Task: estimate the HSEsol result for NiPtCo₃Fe₅ (space group P4mm, no. 99).
Answer: net magnetic moment μ 2.3 μ_B/atom